Calculated properties

Ru(0001) surface with a monolayer of hydrogen adsorbed at fcc hollow sites, Si atom (in I3Si; bonded to 3 I, and to Ru of the surface) of reacted SiI4 (split into I3Si (on Ru) and I (on Ru)), 0.99 nm⁻² coverage | r2SCAN+rVV10 (remark: other products may be lower) | Si-I bond length (min): 2.50 Å | length of the longest silicon–iodine bond: 2.51 Å | d(Si–Ru_surf): 2.41 Å | height above the topmost non-hydrogen atom of the adsorbate-free surface: 2.7 Å
clean NiAl(110), Si atom (bonded to 4 I) of intact adsorbed SiI4, 1.08 nm⁻² coverage | r2SCAN+rVV10 (remark: at best metastable, as a reacted form is lower) | Si-I bond length (min): 2.45 Å | length of the longest silicon–iodine bond: 2.58 Å | height above the topmost non-hydrogen atom of the adsorbate-free surface: 4.2 Å